First-principles data

When a (001)-oriented slab of Ra2AuO3 (about 13 Å thick (on the ordered crystal's own axes), with Sr for the outermost Ra) is calculated with DFT-r2SCAN, the calculated band gap is 0.00 eV.
When the (101) surface of Zr5RuCo4 (P4/mmm) (9.3 Å film) is calculated with HSEsol, the calculated band gap is 0.00 eV.